amorphous In-Ga-Zn oxide (In:Ga:Zn = 2:1:1), hydroxyl's O at interstitial H (charge -1; with two electrons trapped on metals); HSE06 ΔSCF on r2SCAN geometries (remark: a learned potential made the glass; without the cell's charged background, about 0.2 eV higher per unit of positive charge; most sites may ionize in a larger cell; some sites aren't minima in HSE06; most sites include a lasting rearrangement of the glass; most sites are probably less stable than at charge +1); O 1s BE shift vs. the defect-free film's O mean (average of 33 sites): 1.09 eV; minimum ΔE_B(O 1s) over 33 sites, referenced to the mean for O in the defect-free film: 0.00 eV; highest O 1s core-level shift among 33 sites, relative to the mean O 1s binding energy of the defect-free film: 2.52 eV; chemical shift of the O 1s binding energy with respect to its average in the defect-free film, averaged over the 6 O atoms bound to 2 In and 1 Zn: 1.16 eV
B-doped silica glass with B/Si = 4/15 (simulated as Si30B8O72), one H2O molecule, at one cell's bottleneck, in a ring of 8 Si, 2 B and 10 O atoms, centred 2.24 Å from the nearest atom of the undisturbed glass, closest contact H to O 2.07 Å; transition-state theory on r2SCAN+rVV10 (remark: not checked against measurements; the glass is a bond-switching model; may hold only below about 10^5 Pa; uncertain by an order of magnitude or more; a real film may be far more permeable); cell-specific log10 permeability (mol/(m s Pa), dilute gas, T = 25 °C): -12.8
aluminum nitride, complex formed by a titanium substitutional on aluminum and a hydrogen interstitial defect, charge -1, Cs symmetry, local vibrational mode: the highest of 3, mainly a stretch of Ti-H; r²SCAN; kinetic energy distribution (KED) fraction for the H atom in the defect: 0.98; inclination to the c axis of the motion of the hydrogen atom in the defect: 80 degrees
NH3 on Mo(110) in the presence of preadsorbed acac (1.7 ligands/nm²), 1.75 nm² cell, acac: acetylacetonate; RPBE//rev-vdW-DF2 (remark: the same calculation in rev-vdW-DF2 missed its lab check on clean surfaces; the search may have missed a lower arrangement of the layer); E_ads (negative if bound): -0.37 eV
amorphous Ga-Zn-O with Ga:Zn = 1:2, Zn atom (bonded to 4 O and 1 H; to 4 O without the defect; 1.97 Å from the defect) at interstitial H (charge -1; as H on metal; nearest metals Zn at 1.6 Å, Zn at 1.7 Å, Zn at 2.0 Å, Zn at 2.7 Å and Zn at 3.4 Å); HSE06 on r2SCAN geometries (remark: such values missed their lab check; a learned potential made the glass; usually not the lowest form at this charge); ⁶⁷Zn quadrupolar coupling constant C_Q: 20.4 MHz
Ni2Al3 (space group P-3m1, No. 164), migration of the nitrogen interstitial, highest saddle point along the three-dimensional migration path, N adjacent to 2 Ni and 4 Al; r²SCAN; q_Bader(N): -2.15 e; Bader atomic volume of nitrogen: 12.7 Å³
zinc oxide, sodium interstitial defect, charge state +1, free-carrier scattering neglected, defect concentration 1 × 10²⁰ cm⁻³, directionally averaged; HSE06 (partly with r2SCAN force constants) + T-matrix and Boltzmann transport (remark: the same calculation in r2SCAN missed its lab check on dopants that give free carriers; the defect's scattering is probably a little low); κ_ph at T = 200 K: 59.9 W/m-K; κ_ph at T = 400 K: 28.8 W/m-K; κ_ph at T = 600 K: 18.5 W/m-K
SiH3CH3 adsorbed on Si-terminated Mo3Si(110) precovered with 7.4 Br per nm², 1.35 nm² cell; rev-vdW-DF2 (remark: this method missed its lab check on clean surfaces; it binds differently on the clean surface); ΔE_ads relative to the clean surface (positive = weaker adsorption): 1.20 eV